{"formula": "rhombohedral PuS", "sg": "R-3m, No. 166", "xc": "r²SCAN", "interband part of Im ε(ω) at a photon energy of 3 eV": 5.6, "interband part of Im ε(ω) at a photon energy of 5 eV": 4.8}